Computed values

| crystal | symmetry | theory | density of states within about 0.4 eV of the Fermi level [states/eV per atom] | spin polarisation near the Fermi level [%] | largest spin moment on one atom [μB] |
|---|---|---|---|---|---|
| TiMo3C2N2 | P3m1, #156 | DFT-r2SCAN | 0.330 | -7.43 | 0.468 |